Computed values

Crystal	System	Theory	Remark	Segregation energy from its most stable site in bulk Mo (negative if bound) (most stable site) [eV]
Ta at the Σ5 (210)[001] symmetric tilt grain boundary in bcc Mo	1.13 solute atoms/nm²	DFT-PBEsol	the same calculation in r2SCAN missed its lab check	-0.13